Simulation summary

## MnTi2S6 [P-3m1]
r2SCAN+rVV10 results
MFA critical temperature T_c: 226 K
Weiss constant θ: 224 K